RPBE run on single tungsten adatom on Ru(0001) whose surface layer is a quarter Ta (remark: not checked against measurements; the added element's arrangement is assumed) finished: lowest hopping diffusion barrier = 1.583 eV
r²SCAN+rVV10 run on individual Cu ad-atom on Cu(100) whose topmost layer has one in four atoms replaced by Ag (remark: not checked against measurements; the added element's arrangement is assumed) finished: lowest hopping diffusion barrier = 0.646 eV, exchange-mechanism migration barrier of the adatom at the surface = 0.543 eV
RPBE run on a single Cu adatom on Co(0001) with Al in a quarter of its top layer (remark: not checked against measurements; the added element's arrangement is assumed) finished: lowest hopping diffusion barrier = 0.301 eV
r²SCAN+rVV10 run on single Cu atom adsorbed on Rh(111) at a biaxial strain of −3% (remark: not checked against measurements; the slab's magnetism may be an artefact) finished: lowest hopping diffusion barrier = 0.110 eV
DFT-PBEsol run on lone Pt adatom on H/Si(111) with every first-layer Si atom bearing one H (remark: the same calculation in r2SCAN+rVV10 missed its lab check on barriers; it lies within the top layers, so is no ordinary adatom) finished: lowest hopping diffusion barrier = 0.861 eV
RPBE run on single Cu adatom on W(110)-(2×1)-O with 0.5 ML of O in threefold hollow sites (remark: the same calculation in r2SCAN+rVV10 missed its lab check on barriers) finished: lowest hopping diffusion barrier = 0.299 eV, Ed (hopping, second easiest direction) = 1.646 eV
DFT-PBEsol run on Rh/Ir(111) (single adatom) (remark: the same calculation in r2SCAN+rVV10 missed its lab check on barriers) finished: lowest hopping diffusion barrier = 0.243 eV
DFT-PBEsol run on a single Cu adatom on Ta(110) under 3% of biaxial compression (remark: not checked against measurements) finished: lowest hopping diffusion barrier = 0.314 eV
DFT-PBEsol run on single ruthenium adatom on Mo(110) whose surface layer is a quarter Ag (remark: not checked against measurements; the adatom is metastable, as it's lower once it enters or rearranges the surface; the added element's arrangement is assumed) finished: lowest hopping diffusion barrier = 1.779 eV, exchange-mechanism migration barrier of the adatom at the surface = 1.471 eV
r²SCAN+rVV10 run on a single Mo adatom on graphene (remark: this method missed its lab check on barriers; functionals disagree on its spin) finished: lowest hopping diffusion barrier = 0.009 eV